We ran r2SCAN+rVV10 on KSbF5 (space group P1) and found that its shear modulus G is 8 GPa and its Young's modulus is 21 GPa.
When WReBe3Si (space group P63mc) is calculated with r²SCAN, the shear modulus G is 149 GPa and the Young's modulus is 372 GPa.